formula & space group & theory & theoretical band gap [eV] \\
\hline
CrRh$_{9}$Ta$_{2}$ & P$\bar{3}$m1, #164 & r²SCAN & 0.00 \\